{"formula": "indium gallium oxide (amorphous, 3 In per 1 Ga)", "case": "O atom (bonded to 4 In at 2.08 to 2.29 Å), defect-free, melt-quenched sample 1", "xc": "LAK on r2SCAN geometries", "remark": "such values missed their lab check; a learned potential made the glass", "quadrupole coupling C_Q of ¹⁷O [MHz]": 2.08}
{"formula": "glassy InGaZnO4", "case": "O atom (bonded to 1 In and 2 Ga; 2.72 Å from the defect) at an O vacancy (charge +2; the missing O was bonded to 2 In and 1 Ga; nearest metals Ga at 2.1 Å, In at 2.5 Å, In at 2.5 Å, Ga at 2.6 Å and Ga at 3.3 Å)", "xc": "r²SCAN", "remark": "such values missed their lab check; a learned potential made the glass", "quadrupole coupling C_Q of ¹⁷O [MHz]": 5.31, "field-gradient asymmetry η": 0.38}
{"formula": "amorphous InGaZnO_x (In/Ga/Zn molar ratio 5/1/6)", "case": "O atom (of a hydroxyl; neighbours Zn at 1.96 Å (which has 4 O), Zn at 2.03 Å (5 O), In at 2.25 Å (5 O); H at 1.040 Å; 1.04 Å from the defect) at an O vacancy holding two H (charge +2; as one H on metal and a hydroxyl; the missing O was bonded to 1 In and 3 Zn; nearest metals Zn at 1.8 Å, In at 2.0 Å, Zn at 2.4 Å, Zn at 2.4 Å and In at 3.6 Å)", "xc": "HSE06 on r2SCAN geometries", "remark": "such values missed their lab check; a learned potential made the glass; includes a lasting rearrangement of the glass", "quadrupole coupling C_Q of ¹⁷O [MHz]": -2.72, "field-gradient asymmetry η": 0.83}
{"formula": "glassy Ga2O3", "case": "O atom (bonded to 3 Ga at 1.84 to 1.90 Å) (the lower in coupling of 2 such), defect-free, melt-quenched sample 1", "xc": "r2SCAN with semicore states", "remark": "such values missed their lab check; a learned potential made the glass", "quadrupole coupling C_Q of ¹⁷O [MHz]": 3.69}
{"formula": "amorphous InGaZnO_x (In/Ga/Zn molar ratio 2/1/1)", "case": "O atom (bonded to 2 In and 1 Ga; 2.94 Å from the defect) at an O vacancy holding two H (charge 0; as two H on metals; the missing O was bonded to 4 In; nearest metals In at 1.9 Å, In at 2.4 Å, In at 2.6 Å, In at 3.5 Å and In at 3.6 Å)", "xc": "HSE06 on r2SCAN geometries", "remark": "such values missed their lab check; a learned potential made the glass; includes a lasting rearrangement of the glass", "quadrupole coupling C_Q of ¹⁷O [MHz]": 6.06}
{"formula": "amorphous InGaZnO_x (In/Ga/Zn molar ratio 1/3/2)", "case": "O atom (bonded to 3 Ga; 2.98 Å from the defect) at an O vacancy (charge 0; the missing O was bonded to 3 Ga; nearest metals Ga at 1.4 Å, Ga at 1.7 Å, Ga at 1.9 Å, Zn at 3.5 Å and Zn at 3.5 Å)", "xc": "HSE06 on r2SCAN geometries", "remark": "such values missed their lab check; a learned potential made the glass", "quadrupole coupling C_Q of ¹⁷O [MHz]": 5.99}
{"formula": "amorphous In-Ga oxide (In:Ga = 1:2)", "case": "O atom (bonded to 1 In and 2 Ga; 3.69 Å from the defect) at an O vacancy holding two H (charge 0; as two H on metals; the missing O was bonded to 4 Ga; nearest metals Ga at 1.6 Å, Ga at 2.1 Å, Ga at 2.3 Å, Ga at 2.3 Å and Ga at 3.2 Å)", "xc": "r²SCAN", "remark": "such values missed their lab check; a learned potential made the glass", "quadrupole coupling C_Q of ¹⁷O [MHz]": 4.75, "field-gradient asymmetry η": 0.07}
{"formula": "gallium zinc oxide (amorphous, 1 Ga per 2 Zn)", "case": "O atom (bonded to 2 Ga and 1 Zn at 1.82 to 1.94 Å), defect-free, melt-quenched sample 2", "xc": "r²SCAN", "remark": "such values missed their lab check; a learned potential made the glass", "quadrupole coupling C_Q of ¹⁷O [MHz]": 4.56, "field-gradient asymmetry η": 0.66}